Simulation summary

## monoclinic SnCSi₈ (Cm)
GFN1-xTB (tight binding) results
shear modulus (VRH average): 44.81 GPa
Hill-averaged Young's modulus: 115.2 GPa
highest Γ-point phonon frequency of the simulation cell: 597.9 1/cm
mixing energy relative to SnSi₄ and CSi₄ in the Imm2 structure: 26.72 meV atom⁻¹
isotropic Poisson ratio (VRH): 0.286
aggregate compressional wave velocity VP: 7.116 km s⁻¹

## perovskite SrHfS3 (Pnma), (100) surface, 10.6 Å film
DFT (PBEsol) results
ionization potential: 6.06 eV

## Zr10Ga3Bi3 (P-62m), neutral Bi vacancy, 32-atom cell
DFT (PBEsol) results
density of electronic states g(E) within roughly 0.4 eV on either side of the Fermi level: 0.787 states/eV per atom

## Hf4NiSn (P4/mcc), (101) surface, 6.3 Å film
HSE06 hybrid DFT results
calculated VBM–CBM gap: 0.00 eV

## delta-Pd₂Al₃ (P-3m1), vanadium replacing Al (6-fold site), sublattice concentration 1/18
HSEsol results
density of electronic states g(E) within roughly 0.4 eV on either side of the Fermi level: 0.225 states/eV per atom
degree of spin polarisation around EF: 5.59 %
highest spin moment of any atom: 2.233 μ_B

## Ba2BiTaO6 (R-3), Al substituting for Ta, 1 in 4
r2SCAN meta-GGA results
substitutional energy: 4.11 eV

## (110) tetragonal TiWCr₂N₂ surface (P4mm), thickness t = 4.1 Å
DFT-LDA results
vacuum work function: 4.37 eV

## trigonal Ba₅Ta₃NbO₁₅ (P3m1)
MACE-MPA-0 (machine-learned potential) results
bulk modulus B: 114 GPa

## trigonal In₂BAs₃ (P3m1), neutral As-site vacancy (VAs) (site 5 of 6), vs. pure elements, 48 atoms/cell
DFT (PBEsol) results
E_form: 1.33 eV

## rhombohedral SrCaNiZn (R3m)
DFT (PBEsol) results
remark: doubtful
mean carrier speed at the Fermi energy: 3.996 10⁵ m/s

## monoclinic In₂GaAlP₄ (Pc), neutral Al-site vacancy (VAl), supercell size: 32 atoms
HSE06 hybrid DFT results
remark: doubtful: a missing or small moment may come from starting with too little spin, or none
calculated width of the largest electronic gap close to EF: 0.957 eV
calculated gap between the highest occupied and lowest unoccupied levels: 0.000 eV
net spin magnetic moment per cell: 0.000 μ_B
highest spin moment of any atom: 0.000 μ_B
measured: undoped Al0.25Ga0.25In0.5P (alloy, F-43m): band gap 2.25 eV (disordered alloy, at direct-indirect crossover composition)

## (100) tetragonal CaMnNiP₂ surface (I-4m2), thickness t = 3.8 Å
PBEsol+SOC results
density of electronic states g(E) within roughly 0.2 eV on either side of the Fermi level: 0.557 states/eV per atom
highest spin moment of any atom: 2.894 μ_B
highest atom-resolved orbital moment mL in absolute value: 0.012 μ_B

## (001) tetragonal AgCuSb surface (P4/nmm), thickness t = 12.6 Å
r2SCAN+SOC results
calculated VBM–CBM gap: 0.00 eV

## (110) tetragonal Co₅Si surface (P4/mmm), thickness t = 5.4 Å
PET-OMat-S (machine-learned potential) results
surface energy: 2.16 J/m^2

## monoclinic PtPd₂Ni₅Ge₈ (Pm), Ru replacing Pd (RuPd) (next to 6 Ge, 2 Ni and 2 Pt), sublattice concentration 1/4
r2SCAN meta-GGA results
lattice parameter a: 5.507 Å
b lattice parameter: 6.906 Å
c: 6.032 Å
mean dopant–neighbour distance over the 10 closest atoms: 2.671 Å
per-atom volume change ΔV/V0: -0.553 %

## (100) tetragonal SrAuBi₂ surface (P4/nmm), thickness t = 4.7 Å
HSE06 hybrid DFT results
density of electronic states g(E) within roughly 0.2 eV on either side of the Fermi level: 0.232 states/eV per atom

## skippenite (Bi₂Se₂Te), Si replacing Te (SiTe), sublattice concentration 1/7
r2SCAN+D3(BJ)+SOC results
remark: doubtful: it includes the strain energy of another functional's geometry
substitutional energy: 2.98 eV

## trigonal Mg₃Y₃PdGa₂ (P31m), neutral Y self-interstitial (Yᵢ), supercell size: 27 atoms
r2SCAN meta-GGA results
remark: doubtful: a label or description may not fit the structure that was computed
density of electronic states g(E) within roughly 0.4 eV on either side of the Fermi level: 0.501 states/eV per atom

## rhombohedral Mg₃Zr₂ (R-3m), Cd replacing Mg (CdMg) (next to 9 Mg and 3 Zr), Cd doping level: 3.7%
r2SCAN meta-GGA results
density of electronic states g(E) within roughly 0.4 eV on either side of the Fermi level: 0.704 states/eV per atom

## tetragonal KLi₂F₃ (I4/mmm)
PET-MAD-S 1.6 (machine-learned potential) results
lowest optical-branch frequency at the BZ center (negative for an imaginary mode): 106.5 1/cm

## (100) tetragonal BaMgAgGe₂ surface (I-4m2), thickness t = 6.8 Å
HSE06 hybrid DFT results
density of electronic states g(E) within roughly 0.2 eV on either side of the Fermi level: 0.388 states/eV per atom

## tetragonal CeIr₂Ge₂ (P4/nmm)
EV93 results
density of electronic states g(E) within roughly 0.2 eV on either side of the Fermi level: 0.828 states/eV per atom
degree of spin polarisation around EF: 40.00 %
highest spin moment of any atom: 0.549 μ_B

## tetragonal Ti₂NbCN₂ (I4mm), neutral Ti-site vacancy (VTi) (next to 1 C and 5 N), vs. pure elements, 54 atoms/cell
HSE06 hybrid DFT results
remark: doubtful: it includes the strain energy of another functional's geometry
E_form: 3.88 eV

## (10-11) rhombohedral lead hafnate surface (R-3), thickness t = 13.9 Å
SOGGA results
ionization potential: 5.22 eV

## tetragonal CuMnTe₂ (P-4m2), neutral Mn antisite on the Te site (MnTe), supercell size: 32 atoms
DFT (PBEsol) results
density of electronic states g(E) within roughly 0.4 eV on either side of the Fermi level: 0.500 states/eV per atom
degree of spin polarisation around EF: 40.33 %
net spin magnetic moment per cell: 38.37 μ_B
highest spin moment of any atom: 4.213 μ_B

## scheelite-type lutetium orthovanadate (I4₁/a), Cd replacing vanadium (Cd_V), sublattice concentration 1/4
r2SCAN meta-GGA results
calculated width of the largest electronic gap close to EF: 1.531 eV
calculated gap between the highest occupied and lowest unoccupied levels: 0.000 eV
measured: undoped LuVO4 (I41/amd): band gap 3.8 eV (single crystal)

## Nb5TiC6 (C2/m)
DFT (PBEsol) results
bulk modulus B: 312 GPa

## monoclinic AgAuTe (C2/m)
vdW-DF3-opt2 results
density of electronic states g(E) within roughly 0.4 eV on either side of the Fermi level: 0.215 states/eV per atom

## orthorhombic Mg₃Cd₃Zn₂O₈ (Amm2), neutral Mg antisite on the Cd site (MgCd) (site 1 of 2), vs. pure elements, 32 atoms/cell
DFT (PBEsol) results
E_form: -3.54 eV

## triclinic PbCdSn₂Se₄ (P-1), Sb replacing Pb (SbPb), sublattice concentration 1/4
HSE06 hybrid DFT results
calculated width of the largest electronic gap close to EF: 0.527 eV
calculated gap between the highest occupied and lowest unoccupied levels: 0.000 eV

## orthorhombic Ca₃Zn (Cmcm), Zr replacing Ca (ZrCa) (6-fold site), sublattice concentration 1/18
r2SCAN meta-GGA results
remark: doubtful
substitutional energy: 1.20 eV

## Cu₂Al, (001)-oriented film, ~8 Å thick ({0001} of the parent hexagonal lattice), outermost Al replaced by Sn
DFT (PBEsol) results
vacuum work function: 4.25 eV